[LDA] tetragonal intermetallic TiIrRhIn (space group I-4m2, No. 119): density of states within about 0.2 eV of the Fermi energy = 0.302 states/eV per atom, Fermi velocity averaged over the Fermi surface = 6.327 10⁵ m/s